First-principles data

When Sn substituting for C (next to 1 Si and 3 W) in WSi2C3 (P3m1) (16.7% Sn) is calculated with DFT-HSE06, the density of states within about 0.4 eV of the Fermi level is 0.235 states/eV per atom.
When In substituting for Nb in Nb4N5 (I4/m) (1 in 16) is calculated with HSE12, the density of states within about 0.4 eV of the Fermi level is 0.106 states/eV per atom.
We ran DFT-r2SCAN on Cu_Co (site 1 of 2) in Co₂SiY₅ (Fmmm) (sublattice concentration 1/8) and found that its density of states within about 0.4 eV of the Fermi level is 0.929 states/eV per atom.
We ran DFT-HSE06 on Co₃Ge₂Sr (P6/mmm) and found that its density of states within about 0.4 eV of the Fermi level is 0.332 states/eV per atom.
We ran rSCAN on In₂MnMoO₆ (R3) and found that its density of states within about 0.4 eV of the Fermi level is 0.286 states/eV per atom, its spin polarisation near the Fermi level is 99.70 % and its largest spin moment on one atom is 4.392 μB.
We ran r2SCAN+SOC on C substituting for P in CuPS (Pnma) (1 in 8) and found that its density of states within about 0.4 eV of the Fermi level is 0.211 states/eV per atom.
We ran DFT-r2SCAN on AlC₂Ta₂Ti (P6₃/mmc) and found that its density of states within about 0.4 eV of the Fermi level is 0.270 states/eV per atom.
When Hf₂N₄ScZr (P2/m) is calculated with r2SCAN+D3(BJ)-ATM, the density of states within about 0.4 eV of the Fermi level is 0.279 states/eV per atom.
We ran DFT-HSE06 on Zn_Ga in Al₂Ca₂Ga (C2/m) (sublattice concentration 1/6) and found that its density of states within about 0.4 eV of the Fermi level is 0.370 states/eV per atom.
When In₈N₃Sb₅ (Cm) is calculated with DFT-r2SCAN, the density of states within about 0.4 eV of the Fermi level is 0.197 states/eV per atom.
When Fe_Cu (next to 2 Cu) in Cu₃La₃Ni (P1̄) (sublattice concentration 1/12) is calculated with DFT-r2SCAN, the density of states within about 0.4 eV of the Fermi level is 0.728 states/eV per atom.
When neutral v_As in AsLaRu₂Si (I4mm) (25 atoms per supercell) is calculated with DFT-PBEsol, the density of states within about 0.4 eV of the Fermi level is 0.630 states/eV per atom.
We ran DFT-PBEsol on Ga₂GeSr₂ (C2/m) and found that its density of states within about 0.4 eV of the Fermi level is 0.424 states/eV per atom.
We ran DFT (LDA) on Mn_Fe (site 2 of 2) in CuFe₃Pt₄ (P4/mmm) (16.7% Mn doping) and found that its density of states within about 0.4 eV of the Fermi level is 0.953 states/eV per atom, its spin polarisation near the Fermi level is -4.47 %, its net spin moment of the cell is 18.19 μB and its largest spin moment on one atom is 2.702 μB.
When neutral v_In in AuInSb (P3m1) (27 atoms per supercell) is calculated with DFT-r2SCAN, the density of states within about 0.4 eV of the Fermi level is 0.484 states/eV per atom.
When LaPt₂Zn₃ (P6/mmm) is calculated with DFT-r2SCAN, the density of states within about 0.4 eV of the Fermi level is 0.453 states/eV per atom.
When Ce₂Ge₂In (P4/mbm) is calculated with PBEsol+SOC, the density of states within about 0.4 eV of the Fermi level is 2.986 states/eV per atom, the largest spin moment on one atom is 0.565 μB and the largest orbital moment on one atom, in size is 0.596 μB.
We ran r2SCAN+rVV10 on a neutral Pt-on-Ga antisite (4-fold site) in La2Pt4Ga3Al (P-4m2) (30-atom cell) and found that its density of states within about 0.4 eV of the Fermi level is 0.588 states/eV per atom.
When Pt_Ir in A15 IrV₃ (12.5% Pt doping) is calculated with DFT-HSE06, the density of states within about 0.4 eV of the Fermi level is 0.464 states/eV per atom.
We ran r2SCAN+rVV10 on Ru₅V₃ (Pbam) and found that its density of states within about 0.4 eV of the Fermi level is 0.519 states/eV per atom.
When Sn_As (next to 2 Bi and 4 Sb) in As₂BiSb (Pm) (sublattice concentration 1/16) is calculated with r2SCAN+SOC, the density of states within about 0.4 eV of the Fermi level is 0.179 states/eV per atom.
We ran DFT (LDA) on Nb_Ta (site 2 of 2) in CTaW (P3̄m1) (6.25% Nb doping) and found that its density of states within about 0.4 eV of the Fermi level is 0.358 states/eV per atom.
When CuSnZr (Pnma) is calculated with optB86b-vdW, the density of states within about 0.4 eV of the Fermi level is 0.469 states/eV per atom.
When CrGa₄ (Im3̄m) is calculated with DFT-HSE06, the density of states within about 0.4 eV of the Fermi level is 0.128 states/eV per atom.